- monoclinic La₆B₂N₇ (No. 12): r2SCAN+rVV10, from the Fermi surface mean plasma frequency 1.47 eV
- hexagonal Bi₂Pd₂Ba₃S (No. 194): r2SCAN, from the Fermi surface mean plasma frequency 3.40 eV
- hexagonal Ga₄ZnCa (No. 187): PBE, from the Fermi surface mean plasma frequency 7.00 eV
- Sc2NiB2 (Cmmm): r2SCAN, from the Fermi surface mean plasma frequency 4.71 eV